{"formula": "Ru impurity at the bcc-Mo Σ19(116)[1-10] STGB", "case": "1 solute atom per 0.61 nm²", "xc": "DFT-PBEsol", "remark": "only its sign in r2SCAN was checked against measurements", "solute-induced change in the work of separation per solute atom in the Rice-Wang model, lowest-energy site on either fracture surface (negative = embrittling) [eV]": 0.04}
{"formula": "O at the Σ9 symmetric tilt grain boundary with [1-10] tilt axis and (221) habit plane in fcc Cu", "case": "1 solute atom per 0.77 nm²", "xc": "DFT-PBEsol", "remark": "only its sign in r2SCAN was checked against measurements", "Rice-Wang embrittlement energy per solute atom, signed negative for embrittlers and positive for cohesion enhancers, solute not redistributed after cleavage [eV]": -0.98}